First-principles data

Crystal	Symmetry	System	Theory	Surface energy [J/m²]
tetragonal In$_2$BiAs	No. 115	(100)-oriented surface	r2SCAN+rVV10	0.50